r2SCAN run on an O dangling bond (backed by one Si) near the interface of SiO2 on Si0.75Ge0.25(001) strained to Si, 5.3 Å into the amorphous SiO2 from interface 1, total charge 0, reaction: O-H + H′2 → O-H′ + HH′ (remark: one path at one site in one model; the reactants have a lower arrangement; the products have a lower arrangement; only H's modes are counted; the same calculation in HSE06 missed its lab check) finished: ΔZPE of the forward barrier for H = -0.065 eV, zero-point energy correction to the forward activation energy, with deuterium = -0.046 eV, ZPE correction to the reverse activation energy (H) = -0.033 eV, zero-point vibrational energy correction to the reverse activation barrier, deuterium isotope = -0.023 eV, ZPE correction to ΔE_rxn with ordinary hydrogen (protium) = -0.032 eV, ZPE correction to the reaction energy (D) = -0.023 eV
r2SCAN run on a Si dangling bond (backed by three O) near the interface of SiO2 on Si(001) (model 2), 2.6 Å into the amorphous SiO2 from interface 1, total charge 0, reaction: Si-H + HCl → Si-Cl + H2 (remark: one path at one site in one model; only H's modes are counted; not checked against measurements) finished: ΔZPE of the forward barrier for H = -0.061 eV, zero-point energy correction to the forward activation energy, with deuterium = -0.043 eV, ZPE correction to the reverse activation energy (H) = 0.047 eV, zero-point vibrational energy correction to the reverse activation barrier, deuterium isotope = 0.033 eV, ZPE correction to ΔE_rxn with ordinary hydrogen (protium) = -0.108 eV, ZPE correction to the reaction energy (D) = -0.076 eV
r2SCAN run on a regular O atom near the interface of amorphous Al2O3 on amorphous InGaZn4O7, 3.0 Å into the amorphous Al2O3 from interface 2, total charge +1, reaction: O-H → H on another O, sought towards the channel's middle (remark: one path at one site in one model; only H's modes are counted; not checked against measurements) finished: ΔZPE of the forward barrier for H = -0.126 eV, zero-point energy correction to the forward activation energy, with deuterium = -0.089 eV, ZPE correction to the reverse activation energy (H) = -0.143 eV, zero-point vibrational energy correction to the reverse activation barrier, deuterium isotope = -0.101 eV, ZPE correction to ΔE_rxn with ordinary hydrogen (protium) = 0.018 eV, ZPE correction to the reaction energy (D) = 0.012 eV
r2SCAN run on O-vacancy defect near the interface of an amorphous SiO2 film on amorphous InGaZnO4, 5.5 Å into the amorphous SiO2 from interface 1, total charge +1, reaction: among the atoms of Si-H-Si, a step that breaks O-Si and Si-H and forms In-O, O-H and Si-Si (remark: one path at one site in one model; a more direct path may be much lower; only H's modes are counted; not checked against measurements) finished: ΔZPE of the forward barrier for H = -0.081 eV, zero-point energy correction to the forward activation energy, with deuterium = -0.057 eV, ZPE correction to the reverse activation energy (H) = -0.142 eV, zero-point vibrational energy correction to the reverse activation barrier, deuterium isotope = -0.101 eV, ZPE correction to ΔE_rxn with ordinary hydrogen (protium) = 0.062 eV, ZPE correction to the reaction energy (D) = 0.044 eV
r2SCAN run on threefold-coordinated Si atom (C_3≡Si•) near the interface of SiO2 on polar 4H-SiC faces, 0.8 Å into the 4H-SiC from interface 1, the Si face, (0001), of 4H-SiC against SiO2, total charge 0, reaction: Si• + HF → Si-F + H (remark: one path at one site in one model; the released atom ends up bonded, not free; more than one step, with one saddle converged; only H's modes are counted; not checked against measurements) finished: ΔZPE of the forward barrier for H = -0.198 eV, zero-point energy correction to the forward activation energy, with deuterium = -0.140 eV, ZPE correction to the reverse activation energy (H) = -0.134 eV, zero-point vibrational energy correction to the reverse activation barrier, deuterium isotope = -0.095 eV, ZPE correction to ΔE_rxn with ordinary hydrogen (protium) = -0.064 eV, ZPE correction to the reaction energy (D) = -0.045 eV
r2SCAN run on O-vacancy defect near the interface of an amorphous HfO2 film on amorphous InGa3Zn2O8, 5.5 Å into the amorphous HfO2 from interface 2, total charge +1, reaction: H in the O vacancy → the vacancy + H on a nearby anion (remark: one path at one site in one model; only H's modes are counted, with one too many at the saddle; not checked against measurements) finished: ΔZPE of the forward barrier for H = -0.049 eV, zero-point energy correction to the forward activation energy, with deuterium = -0.035 eV, ZPE correction to the reverse activation energy (H) = -0.126 eV, zero-point vibrational energy correction to the reverse activation barrier, deuterium isotope = -0.089 eV, ZPE correction to ΔE_rxn with ordinary hydrogen (protium) = 0.077 eV, ZPE correction to the reaction energy (D) = 0.054 eV
r2SCAN run on unsaturated bond on a Si atom bonded to three N atoms, close to the interface of Si3N4 on the polar faces of Al0.25Ga0.75N, 1.0 Å into the amorphous Si3N4 from interface 2, the N face, (000-1), of Al0.25Ga0.75N against Si3N4, total charge 0, reaction: Si-H → bare Si + H on a nearby anion (remark: one path at one site in one model; a route with other bond changes is lower; only H's modes are counted; not checked against measurements) finished: ΔZPE of the forward barrier for H = -0.076 eV, zero-point energy correction to the forward activation energy, with deuterium = -0.054 eV, ZPE correction to the reverse activation energy (H) = -0.147 eV, zero-point vibrational energy correction to the reverse activation barrier, deuterium isotope = -0.104 eV, ZPE correction to ΔE_rxn with ordinary hydrogen (protium) = 0.072 eV, ZPE correction to the reaction energy (D) = 0.051 eV
r2SCAN run on near-interface As dangling bond back-bonded to one Al, one Ga and one In in Al2O3/As-terminated In0.5Ga0.5As(001), 1.1 Å into the In0.5Ga0.5As from interface 1, the upper As-terminated (001) face of In0.5Ga0.5As against Al2O3, total charge +1, reaction: As-H → bare As + H in a nearby bond (remark: one path at one site in one model; the bonds that change differ from those named; may include a change elsewhere in the stack; only H's modes are counted; not checked against measurements) finished: ΔZPE of the forward barrier for H = -0.111 eV, zero-point energy correction to the forward activation energy, with deuterium = -0.078 eV, ZPE correction to the reverse activation energy (H) = -0.098 eV, zero-point vibrational energy correction to the reverse activation barrier, deuterium isotope = -0.070 eV, ZPE correction to ΔE_rxn with ordinary hydrogen (protium) = -0.012 eV, ZPE correction to the reaction energy (D) = -0.009 eV
r2SCAN run on O-vacancy defect near the interface of an amorphous HfO2 film on amorphous InGaZnO4, 0.7 Å into the amorphous HfO2 from interface 2, total charge +1, reaction: H in the O vacancy → the vacancy + H on a nearby anion (remark: one path at one site in one model; only H's modes are counted; not checked against measurements) finished: ΔZPE of the forward barrier for H = -0.060 eV, zero-point energy correction to the forward activation energy, with deuterium = -0.043 eV, ZPE correction to the reverse activation energy (H) = -0.162 eV, zero-point vibrational energy correction to the reverse activation barrier, deuterium isotope = -0.115 eV, ZPE correction to ΔE_rxn with ordinary hydrogen (protium) = 0.102 eV, ZPE correction to the reaction energy (D) = 0.072 eV
r2SCAN run on an O vacancy near the interface of amorphous Al2O3 on bixbyite In2O3(001), 0.1 Å into the amorphous Al2O3 from interface 1, total charge +2, reaction: H in the O vacancy + H on a nearby anion → the vacancy + H2 (remark: one path at one site in one model; an end point may not be fully relaxed; may include a change elsewhere in the stack; more than one step, with one saddle converged; the path dips below its end; the reactants have a lower arrangement; only H's modes are counted; not checked against measurements) finished: ΔZPE of the forward barrier for H = -0.133 eV, zero-point energy correction to the forward activation energy, with deuterium = -0.094 eV, ZPE correction to the reverse activation energy (H) = -0.058 eV, zero-point vibrational energy correction to the reverse activation barrier, deuterium isotope = -0.041 eV, ZPE correction to ΔE_rxn with ordinary hydrogen (protium) = -0.075 eV, ZPE correction to the reaction energy (D) = -0.053 eV
r2SCAN run on an O vacancy near the interface of La-doped HfO2/SiO2 on Si(001), 0.3 Å into the amorphous SiO2 from interface 3, the second interface of SiO2 with HfO2, total charge +1, reaction: H in the O vacancy → the vacancy + H on a nearby anion (remark: one path at one site in one model; only H's modes are counted; not checked against measurements) finished: ΔZPE of the forward barrier for H = -0.073 eV, zero-point energy correction to the forward activation energy, with deuterium = -0.052 eV, ZPE correction to the reverse activation energy (H) = -0.149 eV, zero-point vibrational energy correction to the reverse activation barrier, deuterium isotope = -0.106 eV, ZPE correction to ΔE_rxn with ordinary hydrogen (protium) = 0.076 eV, ZPE correction to the reaction energy (D) = 0.054 eV
r2SCAN run on O vacancy near the a-Al2O3/ZnO(11-20) interface, 0.5 Å into the amorphous Al2O3 from interface 1, total charge +2, reaction: H in the O vacancy + H on a nearby anion → the vacancy + H2 (remark: one path at one site in one model; the products have a lower arrangement; only H's modes are counted; not checked against measurements) finished: ΔZPE of the forward barrier for H = -0.130 eV, zero-point energy correction to the forward activation energy, with deuterium = -0.092 eV, ZPE correction to the reverse activation energy (H) = -0.053 eV, zero-point vibrational energy correction to the reverse activation barrier, deuterium isotope = -0.038 eV, ZPE correction to ΔE_rxn with ordinary hydrogen (protium) = -0.076 eV, ZPE correction to the reaction energy (D) = -0.054 eV
r2SCAN run on unsaturated bond on a Ga atom bonded to three N atoms, close to the interface of Si3N4 on the polar faces of GaN, 0.6 Å into the GaN from interface 1, the Ga face, (0001), of GaN against Si3N4, total charge 0, reaction: Ga• + H2 → Ga-H + H (remark: one path at one site in one model; a route with other bond changes is lower; the released atom ends up bonded, not free; an end point may not be fully relaxed; only H's modes are counted; not checked against measurements) finished: ΔZPE of the forward barrier for H = -0.111 eV, zero-point energy correction to the forward activation energy, with deuterium = -0.078 eV, ZPE correction to the reverse activation energy (H) = -0.115 eV, zero-point vibrational energy correction to the reverse activation barrier, deuterium isotope = -0.081 eV, ZPE correction to ΔE_rxn with ordinary hydrogen (protium) = 0.005 eV, ZPE correction to the reaction energy (D) = 0.003 eV
r2SCAN run on O dangling bond (backed by one Ge) near the interface of GeO2 on Ge(001), 5.0 Å into the amorphous GeO2 from interface 2, total charge 0, reaction: O-H + H′2 → O-H′ + HH′ (remark: one path at one site in one model; only H's modes are counted; not checked against measurements) finished: ΔZPE of the forward barrier for H = -0.023 eV, zero-point energy correction to the forward activation energy, with deuterium = -0.016 eV, ZPE correction to the reverse activation energy (H) = -0.024 eV, zero-point vibrational energy correction to the reverse activation barrier, deuterium isotope = -0.017 eV, ZPE correction to ΔE_rxn with ordinary hydrogen (protium) = 0.001 eV, ZPE correction to the reaction energy (D) = 0.000 eV
r2SCAN run on O-vacancy defect near the interface of an amorphous HfO2 film on amorphous In2O3, 2.0 Å into the amorphous HfO2 from interface 1, total charge 0, reaction: the O vacancy + H2 → 2 H on its cations (remark: one path at one site in one model; the H2 is bound to the site; a lower spin state wasn't relaxed; only H's modes are counted; not checked against measurements) finished: ΔZPE of the forward barrier for H = -0.105 eV, zero-point energy correction to the forward activation energy, with deuterium = -0.074 eV, ZPE correction to the reverse activation energy (H) = -0.055 eV, zero-point vibrational energy correction to the reverse activation barrier, deuterium isotope = -0.039 eV, ZPE correction to ΔE_rxn with ordinary hydrogen (protium) = -0.050 eV, ZPE correction to the reaction energy (D) = -0.035 eV
r2SCAN run on O-vacancy defect near the interface of an amorphous HfO2 film on amorphous InGaZn4O7, 5.5 Å into the amorphous HfO2 from interface 2, total charge +1, reaction: H in the O vacancy → the vacancy + H on a nearby anion (remark: one path at one site in one model; may include a change elsewhere in the stack; only H's modes are counted; not checked against measurements) finished: ΔZPE of the forward barrier for H = -0.044 eV, zero-point energy correction to the forward activation energy, with deuterium = -0.031 eV, ZPE correction to the reverse activation energy (H) = -0.146 eV, zero-point vibrational energy correction to the reverse activation barrier, deuterium isotope = -0.104 eV, ZPE correction to ΔE_rxn with ordinary hydrogen (protium) = 0.103 eV, ZPE correction to the reaction energy (D) = 0.073 eV